DFT results

Q: What does DD-PBE0 on HSE06 geometries give for Si on Hf's site next to a vacancy of O in HfZrO4 (Pc) (polar orthorhombic phase, Hf and Zr in alternate (001) planes, charge +1, spin 1/2, on the O site with 2 Hf and 2 Zr at a mean 2.19 Å, about C1 symmetry, nucleus: Zr with 6 O at 2.04 to 2.26 Å, 3.49 Å from the atom with the most spin) (remark: hardly checked against measurements for such a metal; this charge is never the stable one; much of the isotropic part may be the PAW potential's error; the isotropic part is numerically unsure by about 3 MHz; the orbital term is left out, and may be large; the isotropic part lacks core polarization)?
A: The ⁹¹Zr Fermi contact term A_iso is -50.6 MHz.

Task: estimate the DD-PBE0 on HSE06 geometries result for the fluorine interstitial adjacent to fluorine at the oxygen position (F_i–F_O) in m-ZrO2 (charge +1, spin 1/2, on the O site with 3 Zr at a mean 2.09 Å, about C1 symmetry, nucleus: Zr with 6 O at 2.05 to 2.29 Å and 2 F at 2.25 to 2.30 Å, 2.29 Å from the atom with the most spin) (remark: the isotropic part is numerically unsure by about 3 MHz; the isotropic part lacks core polarization).
Answer: ⁹¹Zr Fermi contact term A_iso 6.04 MHz